Computed values

At the r2SCAN+rVV10 level, AlGa2N3 (P6_3mc) (remark: doubtful: it includes the strain energy of another functional's geometry) shows a formation energy of -1.07 eV/atom.